DFT results

Al2CrCu2W (P4mm)
functional: HSE06
N(E) within ~0.4 eV of E_F: 0.261 states/eV per atom
enthalpy of mixing ΔH_mix from the P4/nmm end members CrCuAl and WCuAl: -13.90 meV atom⁻¹